Calculated properties

Sn7Si5 (space group C2, monoclinic)
functional: PET-MAD-S 1.6 (machine-learned potential)
lowest optical phonon at the zone centre (negative if imaginary): 51.53 cm⁻¹

ZrSi (zirconium monosilicide) (space group Cmmm, orthorhombic)
functional: DFT-PBEsol
lowest optical phonon at the zone centre (negative if imaginary): 109.9 cm⁻¹

SnGeO4 (space group Cmmm, orthorhombic), -1% (001) biaxial strain
functional: rigid-ion Morse (force field)
lowest optical phonon at the zone centre (negative if imaginary): 164.6 cm⁻¹

HfSiC2 (space group P3m1, trigonal)
functional: PET-OMat-S (machine-learned potential)
lowest optical phonon at the zone centre (negative if imaginary): 25.56 cm⁻¹

BiSbS3 (space group R3m, rhombohedral), cell parameters taken from BiSbSe3
functional: PET-OMat-S+D3(BJ) (machine-learned potential)
lowest optical phonon at the zone centre (negative if imaginary): 39.06 cm⁻¹

Sb2Te3 (antimony tritelluride), 2D sheet, both in-plane lattice constants changed by +1%
functional: PBE+D4
lowest optical phonon at the zone centre (negative if imaginary): 48.09 cm⁻¹

Al2NP (space group R3m), +1% uniaxial strain along [1-100]
functional: DFT-PBEsol
lowest optical phonon at the zone centre (negative if imaginary): 146.4 cm⁻¹

HgZnSeTe (space group P3m1, trigonal)
functional: Stillinger-Weber (force field)
lowest optical phonon at the zone centre (negative if imaginary): 57.66 cm⁻¹

LaTeCl (space group P4/nmm, tetragonal), uniaxially strained by -3.6% along [110]
functional: DFT (r2SCAN)
lowest optical phonon at the zone centre (negative if imaginary): 63.36 cm⁻¹

wurtzite cadmium(II) sulfide (space group P6_3mc, hexagonal), ε_biax = +2.4% in the (11-20) plane, all other strains zero
functional: DFT-PBEsol
lowest optical phonon at the zone centre (negative if imaginary): 47.08 cm⁻¹

TiSi3C4 (space group R3m, rhombohedral)
functional: DFT-PBEsol
lowest optical phonon at the zone centre (negative if imaginary): 107.7 cm⁻¹

ScInO3 (space group R3c, rhombohedral), -4.5% (0001) biaxial strain
functional: DFT (r2SCAN)
lowest optical phonon at the zone centre (negative if imaginary): 149.5 cm⁻¹

MgZnO2 (space group P3m1)
functional: DFT (r2SCAN)
lowest optical phonon at the zone centre (negative if imaginary): 134.7 cm⁻¹

Mn3PtNi8 (space group P4/mmm, tetragonal)
functional: PET-OMat-S (machine-learned potential)
lowest optical phonon at the zone centre (negative if imaginary): 95.19 cm⁻¹

Y2ScInN4 (space group I4/mmm, tetragonal), +1% (110) biaxial strain
functional: DFT-PBE
lowest optical phonon at the zone centre (negative if imaginary): 73.63 cm⁻¹

MoSe2 (molybdenum diselenide), 2D sheet, both in-plane lattice constants changed by +3%
functional: DFT-PBEsol
lowest optical phonon at the zone centre (negative if imaginary): 163.7 cm⁻¹